DFT results

With r2SCAN+rVV10, we obtain for triclinic C22H24S2 [No. 2] an electron mass (at 13° from a) of 4.5 m_e, an electron mass (at 14° from the normal to the ac plane) of 10 m_e and an electron mass (at 7° from the normal to the ab plane) of 39 m_e.
With r2SCAN shifted to the HSE06 gap, we obtain for TiO2 [Pnma] a refractive index at 589 nm (along a) of 2.00, a refractive index at 589 nm (along b) of 1.96 and a refractive index at 589 nm (along c) of 1.97. Measurements on TiO2 (rutile, P42/mnm) find a refractive index of 2.616 (at 589.3 nm, in the basal plane, 293 K) and a refractive index of 2.9 (at 589 nm, along c, synthetic).
With r2SCAN, we obtain for hexagonal Sc5ZrAl3 [No. 193] (remark: metallic, and in good metals electrons carry most of the heat) a bulk over shear modulus of 1.50, a longitudinal sound speed of 6.51 km/s, a transverse sound speed of 3.87 km/s, a mean sound speed of 4.28 km/s, a Debye temperature of 461 K and a minimum lattice thermal conductivity of 1.0 W/(m K).
With r2SCAN shifted to the HSE06 gap, we obtain for monoclinic MgZn2SeO6 [No. 15] an onset of direct absorption at 1 per μm of 3.57 eV, a theoretical onset above band gap of 0.07 eV, an onset of direct absorption at 10 per μm of 4.27 eV, a direct absorption at 589 nm of 0.00 per μm and an efficiency of an ideal solar cell 0.5 μm thick by direct absorption of 0.9 %.
With r2SCAN, we obtain for orthorhombic Ba3ZnGa2 [No. 65] an elastic constant (C44) of 21.4 GPa, an elastic constant (C55) of 22.5 GPa and an elastic constant (C66) of 8.3 GPa.
With r2SCAN+rVV10, we obtain for KCuHg2Cl8 [P-1] a theoretical band gap of 0.76 eV.
With r2SCAN with spin–orbit coupling, we obtain for rhombohedral Cs2Sr(TeO3)2 [No. 166] a valence spin splitting of 0.00 meV, a valence spin splitting coefficient α of 0.00 eV Å, a conduction spin splitting of 0.00 meV and a conduction spin splitting coefficient α of 0.00 eV Å.
Calculations on orthorhombic Ba2Nd2Fe4O11 [No. 65] with r2SCAN+U yield a mean Bader basin volume (Ba) of 21.4 Å³, a mean Bader basin volume (Nd) of 15.8 Å³, a mean Bader basin volume (Fe) of 8.0 Å³ and a mean Bader basin volume (O) of 12.4 Å³.
Calculations on Ti3MoGa4 [Pmn21] with r2SCAN yield an electrons per atom (filled shells, Ga 4p) of 2.3 and a band centre from the Fermi level (filled shells, Ga 4p) of -3.36 eV.
Calculations on tetragonal Sc5AgAl4 [No. 123] with r2SCAN yield a shear modulus of 40.9 GPa, a Young's modulus of 106 GPa, a Poisson ratio of 0.29, a density of 3.78 g/cm³, a hydrostatic bulk modulus of 83.3 GPa and a universal anisotropy index of 5.9.
Calculations on orthorhombic BiMn2O2(PO4) [No. 62] with r2SCAN+U yield a hole mass (along b) of 1.1 m_e and a hole mass (along c) of 4.2 m_e.
Calculations on monoclinic Ba6NSe2I3 [No. 12] with r2SCAN+rVV10 yield a plasma frequency of 2.23 eV, a rms Fermi velocity of 3.89 ×10⁵ m/s, a resistivity times mean free path of 41.0 ×10⁻¹⁶ Ω m², a lowest plasma frequency of 1.83 eV, a highest plasma frequency of 2.43 eV and a resistivity times mean free path along best axis of 35.6 ×10⁻¹⁶ Ω m².
Calculations on tetragonal Cs9InO4 [No. 140] with HSE06 yield a theoretical band gap of 0.00 eV.
With r2SCAN, we obtain for Sr4PdPt [P4/mmm] a resistivity times mean free path along worst axis of 93.6 ×10⁻¹⁶ Ω m².
With r2SCAN, we obtain for trigonal TlGdMo2O8 [No. 164] a Curie Weiss temperature of -1.3 K.
With r2SCAN, we obtain for V2WMo3 [Cmmm] an electrons per atom (filled shells, V 3d) of 3.9, a band centre from the Fermi level (filled shells, V 3d) of -1.63 eV, an electrons per atom (filled shells, W 5d) of 5.0, a band centre from the Fermi level (filled shells, W 5d) of -2.47 eV, an electrons per atom (filled shells, Mo 4d) of 5.3 and a band centre from the Fermi level (filled shells, Mo 4d) of -2.57 eV.